DFT results

## low-density amorphous InGaZnO4 (5.53 g/cm³), Ga atom (bonded to 4 O at 1.81 to 1.88 Å) (the higher in coupling of 2 such), sample 8, generated by quenching, no defect introduced
DFT (r2SCAN) results
remark: such values missed their lab check; a learned potential made the glass
quadrupole coupling C_Q of ⁷¹Ga: 19.0 MHz
field-gradient asymmetry η: 0.39